Simulation summary

| crystal | space group | functional | result |
|---|---|---|---|
| Mo4PdSi5 (molybdenum palladium silicide) | P4/mmm | PET-MAD-S 1.6 (machine-learned potential) | G_VRH 65.36 GPa; Young's modulus (Voigt–Reuss–Hill average) 176.2 GPa; elastic modulus C11 242.6 GPa; elastic modulus C12 150.8 GPa; elastic modulus C13 175.0 GPa; elastic modulus C33 259.3 GPa |
| marcasite FeTe2 | Pnnm | PET-OMAD-S (machine-learned potential) | G_VRH 66.22 GPa; Young's modulus (Voigt–Reuss–Hill average) 163.6 GPa; Poisson's ratio (Voigt–Reuss–Hill average) 0.235; longitudinal sound velocity vl (polycrystalline) 4.785 km s⁻¹; polycrystalline shear wave velocity 2.816 km s⁻¹; Debye characteristic temperature from elastic data 338.9 K |
| AlPtS2 (aluminum platinum sulfide) | R-3m | PET-OMAD-S (machine-learned potential) | G_VRH 21.29 GPa; Young's modulus (Voigt–Reuss–Hill average) 59.39 GPa; elastic modulus C11 94.37 GPa; elastic modulus C12 61.57 GPa; elastic modulus C13 66.59 GPa; elastic modulus C33 420.6 GPa |
| Pb7Ge4Si | P3m1 | PET-OMat-S (machine-learned potential) | G_VRH 7.55 GPa; Young's modulus (Voigt–Reuss–Hill average) 21.09 GPa; elastic modulus C11 40.73 GPa; elastic modulus C12 25.41 GPa; elastic modulus C13 29.71 GPa; elastic modulus C33 64.83 GPa |